Simulation summary

Within r2SCAN ΔSCF on r2SCAN+rVV10 geometries, a surface Hf atom (bonded to 6 O, and to O of the adsorbate; 1.8 Å below the adsorbate-free surface's top heavy atom) beside the adsorbed product of the step O-MoF5* + H2O → O-MoF4(OH)* + HF (earlier: MoF6 binds at O-H and loses F as HF) on monoclinic HfO$_2$($\bar{1}$11) hydroxylated to 2.3 bridged and 2.3 terminal OH groups/nm² (θ = 0.76 nm⁻²) (remark: its lab check passed, but had no case like this; the product may have lower forms; less sure for a transition metal in a compound) is found to have a hafnium 4f7/2 core-electron binding energy shift (ΔCEBE) from the same level in the substrate of 0.16 eV, a Hf 4f7/2 CLS in the initial-state approximation, relative to the substrate peak of 0.06 eV and a Hf 4f7/2 final-state shift vs. the substrate line of 0.10 eV.

Within r2SCAN ΔSCF on r2SCAN+rVV10 geometries, a Hf atom (in C6H19HfInN3O2; bonded to O and 3 N) of the adsorbed product of the step In-O-H* + Hf(NMe2)4 → In-O-Hf(NMe2)3* + HNMe2 (earlier: InMe3 binds at O-H and loses Me as CH4, then H2O replaces the grafted group's Me with OH, releasing CH4 (twice)) on α-cristobalite SiO$_2$(101) surface with 4.9 single silanol groups per nm² (θ = 0.61 nm⁻²) (remark: not checked against measurements; the product may have lower forms; less sure for a transition metal in a compound) is found to have a change in hafnium 4f7/2 binding energy from Hf bound to 4 N in tetrakis(dimethylamino)hafnium gas of 1.26 eV, an initial-state part of the Hf 4f7/2 shift (relative to Hf bonded to 4 N in gaseous Hf(NMe2)4) of 1.70 eV and a final-state (screening) part of the Hf 4f7/2 shift (relative to Hf bonded to 4 N in gaseous Hf(NMe2)4) of -0.44 eV.

A Hf atom (in Cl3Hf; bonded to 3 Cl, and to Si of the surface) of the adsorbed product of the step Si-H* + HfCl4 → Si-HfCl3* + HCl on Si(100)-(2×1), with one H on each dimer atom (coverage 0.85 per nm²) was studied in PBEsol ΔSCF on r2SCAN+rVV10 geometries (remark: not checked against measurements; the product may have lower forms; less sure, as electrons probably drifted into a level that the hole pulls down; less sure for a transition metal in a compound), where its E$_B$(Hf 4f7/2) − E$_B$(Hf 4f7/2 of Hf bonded to 4 Cl in gas-phase HfCl$_4$) equals -2.58 eV.

A Hf atom (bonded to 2 H and 8 C, and to 3 Mo of the surface) of intact adsorbed HfCp2Me2 on bare Mo(110) (coverage 0.89 per nm²) was studied in r2SCAN ΔSCF on r2SCAN+rVV10 geometries (remark: not checked against measurements; partly dissociated, with a bond stretched by over 18%; at best metastable, as a reacted form is lower; less sure for a transition metal in a compound), where its core-level Hf 4f7/2 binding-energy shift (relative to Hf bonded to 12 C in gaseous HfCp2Me2, after adding the adsorbate-free surface's work function) equals -1.09 eV, its initial-state part of the Hf 4f7/2 shift (relative to Hf bonded to 12 C in gaseous HfCp2Me2, after adding the adsorbate-free surface's work function) equals 1.70 eV and its final-state (screening) part of the Hf 4f7/2 shift (relative to Hf bonded to 12 C in gaseous HfCp2Me2, after adding the adsorbate-free surface's work function) equals -2.79 eV.

A Hf atom (bonded to 4 Br, and to 3 Cu of the surface) of intact adsorbed HfBr4 on bare (111)-oriented copper surface (θ = 1.14 nm⁻²) was studied in RPBE ΔSCF on r2SCAN+rVV10 geometries (remark: not checked against measurements; less sure for a transition metal in a compound), where its Hf 4f7/2 binding energy shift relative to Hf bonded to 4 Br in gas-phase HfBr$_4$, with the work function of the adsorbate-free surface added equals -3.09 eV.

A Hf atom (in C6H18HfN3; bonded to 3 N, and to 3 O of the surface) of the adsorbed product of the step O-H* + Hf(NMe2)4 → O-Hf(NMe2)3* + HNMe2 on hydroxylated MgO(111), with 13.1 bridging OH per nm² (coverage 1.09 per nm²) was studied in HSE06 ΔSCF on r2SCAN+rVV10 geometries (remark: not checked against measurements; the product may have lower forms; less sure for a transition metal in a compound), where its change in hafnium 4f7/2 binding energy from Hf bound to 4 N in tetrakis(dimethylamino)hafnium gas equals -2.07 eV.

Within r2SCAN ΔSCF on r2SCAN+rVV10 geometries, a Hf atom (in AlCl2H5HfN3; bonded to 3 N, and to 4 N of the surface) of the adsorbed product of the step Hf-N-H* + AlCl3 → Hf-N-AlCl2* + HCl (earlier: HfCl4 binds at N-H and loses Cl as HCl, then NH3 replaces the grafted group's Cl with NH2, releasing HCl (three times)) on β-Si3N4(0001) with 6.0 NH2 and 6.0 NH per nm² (coverage 0.67 per nm²) (remark: not checked against measurements; the product may have lower forms; less sure for a transition metal in a compound) is found to have an E$_B$(Hf 4f7/2) − E$_B$(Hf 4f7/2 of Hf bonded to 4 Cl in gas-phase HfCl$_4$) of -4.91 eV, an initial-state Hf 4f7/2 chemical shift referenced to Hf bonded to 4 Cl atoms in the free HfCl$_4$ molecule of -3.69 eV and a final-state contribution to the Hf 4f7/2 core-level shift relative to Hf bonded to 4 Cl in gas-phase HfCl$_4$ of -1.22 eV.

Within r2SCAN ΔSCF on r2SCAN+rVV10 geometries, a Hf atom (bonded to 4 Cl, and to O of the surface) of intact adsorbed HfCl4 on TiN(111), with a full layer of O in the places of the next N, and H on one O in three (coverage 1.08 per nm²) (remark: not checked against measurements; an idealized termination; less sure for a transition metal in a compound) is found to have a Hf 4f7/2 binding energy shift relative to Hf bonded to 4 Cl in gas-phase HfCl$_4$, with the work function of the adsorbate-free surface added of -3.88 eV, a Hf 4f7/2 BE shift due to initial-state effects, relative to Hf with bonds to 4 Cl in HfCl$_4$ vapor, with the adsorbate-free surface's WF added of -1.75 eV and a final-state (FS) term of the Hf 4f7/2 CLS (ref. Hf bound to 4 Cl in HfCl$_4$ gas, adsorbate-free surface WF added) of -2.13 eV.